Simulation summary

crystal & symmetry & system & method & result \\
\hline
TaW5Mo6 & Immm & neutral Mo-on-W antisite (site 2 of 3), 24-atom cell & hybrid DFT (HSE06) & electronic DOS in a window of about ±0.4 eV centered on the Fermi energy 0.375 states/eV per atom \\
LaRhAl$_{11}$ intermetallic & P$\bar{1}$ & neutral La on the Al site ($\mathrm{La_{Al}}$) (next to 12 Al, 1 La and 1 Rh), periodic cell with 26 atoms & r²SCAN-L & electronic DOS in a window of about ±0.4 eV centered on the Fermi energy 0.425 states/eV per atom \\
MgWPt$_2$ intermetallic & P4/mmm & - & DFT (r2SCAN) & electronic DOS in a window of about ±0.4 eV centered on the Fermi energy 0.475 states/eV per atom \\
IrO2 & Pa-3 & Se substituting for Ir, 1 in 16 & HSEsol & electronic DOS in a window of about ±0.4 eV centered on the Fermi energy 0.427 states/eV per atom \\
ScPd5S & P4/mmm & neutral Sc interstitial, 28-atom cell & DFT-PBEsol & electronic DOS in a window of about ±0.4 eV centered on the Fermi energy 0.381 states/eV per atom \\
CrIr$_2$Rh intermetallic & P4/mmm & neutral Ir on the Cr site ($\mathrm{Ir_{Cr}}$), periodic cell with 32 atoms & DFT (r2SCAN) & electronic DOS in a window of about ±0.4 eV centered on the Fermi energy 0.812 states/eV per atom; spin polarization near the Fermi level 27.81 %; net spin magnetic moment per cell 11.69 μ_B; maximum local spin moment 2.620 μ_B \\
HfTa3Si2 & Fmm2 & neutral Ta vacancy (next to 3 Hf, 4 Si and 8 Ta), 36-atom cell & DFT-PBEsol & electronic DOS in a window of about ±0.4 eV centered on the Fermi energy 0.546 states/eV per atom \\
Sr$_2$RhZn intermetallic & R3m & neutral Sr vacancy ($\mathrm{V_{Sr}}$) (site 2 of 2), periodic cell with 28 atoms & r²SCAN+SOC & electronic DOS in a window of about ±0.4 eV centered on the Fermi energy 0.566 states/eV per atom \\
CaIr$_2$Sn$_2$ intermetallic & P4/nmm & neutral Sn on the Ir site ($\mathrm{Sn_{Ir}}$) (5-fold site), periodic cell with 30 atoms & vdW-DF3-opt1 & electronic DOS in a window of about ±0.4 eV centered on the Fermi energy 0.415 states/eV per atom \\
NbMo$_4$PtAl$_2$ intermetallic & Pm & - & DFT-PBEsol & electronic DOS in a window of about ±0.4 eV centered on the Fermi energy 0.649 states/eV per atom \\
Ca$_3$LaNi$_8$ intermetallic & R3m & - & HSEsol & electronic DOS in a window of about ±0.4 eV centered on the Fermi energy 0.478 states/eV per atom \\
HfMoN & P4/nmm & Zr substituting for Hf, 12.5% Zr & HISS & electronic DOS in a window of about ±0.4 eV centered on the Fermi energy 0.276 states/eV per atom \\
Fe3Si & Fm-3m & Au substituting for Si, 1 in 8 & DFT-PBEsol & electronic DOS in a window of about ±0.4 eV centered on the Fermi energy 0.975 states/eV per atom; spin polarization near the Fermi level 6.16 %; net spin magnetic moment per cell 40.47 μ_B; maximum local spin moment 2.537 μ_B \\
Hf$_5$S$_4$Se$_4$Te$_2$ & Cm & - & rVV10 & electronic DOS in a window of about ±0.4 eV centered on the Fermi energy 0.147 states/eV per atom \\
Hf$_2$Mn$_3$Ga intermetallic & P6$_3$/mmc & - & hybrid DFT (HSE06) & electronic DOS in a window of about ±0.4 eV centered on the Fermi energy 0.519 states/eV per atom \\
Zr2Zn3Al3 & Pmmm & - & hybrid DFT (HSE06) & electronic DOS in a window of about ±0.4 eV centered on the Fermi energy 0.242 states/eV per atom \\
Zr6Mn7 & R-3m & - & hybrid DFT (HSE06) & electronic DOS in a window of about ±0.4 eV centered on the Fermi energy 0.654 states/eV per atom \\
Co$_2$NiCuAl$_4$ intermetallic & Amm2 & neutral Cu on the Ni site ($\mathrm{Cu_{Ni}}$), periodic cell with 32 atoms & hybrid DFT (HSE06) & electronic DOS in a window of about ±0.4 eV centered on the Fermi energy 0.292 states/eV per atom \\
Fe$_4$Co$_3$Ni intermetallic & Pmmm & neutral Fe vacancy ($\mathrm{V_{Fe}}$) (next to 6 Co and 2 Ni), periodic cell with 32 atoms & N12 & electronic DOS in a window of about ±0.4 eV centered on the Fermi energy 0.991 states/eV per atom; spin polarization near the Fermi level -71.03 %; net spin magnetic moment per cell 62.71 μ_B; maximum local spin moment 2.692 μ_B \\
ScNi$_2$Cu$_4$ intermetallic & I4/mmm & Lu incorporated on the Sc sublattice ($\mathrm{Lu_{Sc}}$), 1 of 4 replaced & mBEEF & electronic DOS in a window of about ±0.4 eV centered on the Fermi energy 0.614 states/eV per atom \\
Sc$_4$CSb$_2$ & I4/mmm & Sn incorporated on the Sb sublattice ($\mathrm{Sn_{Sb}}$), 1 of 10 replaced & DFT (r2SCAN) & electronic DOS in a window of about ±0.4 eV centered on the Fermi energy 0.710 states/eV per atom \\
ScTiSnN & P-3m1 & neutral Sn-on-Ti antisite, 32-atom cell & r²SCAN+SOC & electronic DOS in a window of about ±0.4 eV centered on the Fermi energy 0.441 states/eV per atom \\
Nb$_3$Ir intermetallic & Pm$\bar{3}$n & Ta incorporated on the Nb sublattice ($\mathrm{Ta_{Nb}}$), 1 of 24 replaced & BEEF-vdW & electronic DOS in a window of about ±0.4 eV centered on the Fermi energy 0.771 states/eV per atom \\
MoWRu$_6$Ge$_8$ (molybdenum tungsten ruthenium germanide) & R3 & - & DFT (LDA) & electronic DOS in a window of about ±0.4 eV centered on the Fermi energy 0.618 states/eV per atom \\